Calculated properties

Au4AgCu2Sn5 (space group P3m1), Ga substituting for Au (site 2 of 4), 1 in 12 by DFT (PBEsol) -> energy of substitution 0.45 eV